First-principles data

O-precovered Ru(0001) (0.25 ML, hcp sites, 2×2), C atom (bonded to 3 H and C; one of 3 alike) of intact adsorbed (3-aminopropyl)triethoxysilane, adsorbed at an areal density of 0.57/nm²
functional: r²SCAN ΔSCF on r²SCAN+rVV10 geometries
remark: not checked against measurements
initial-state part of the C 1s shift (relative to C bonded to 3 H and C in gaseous APTES, after adding the adsorbate-free surface's work function): 1.75 eV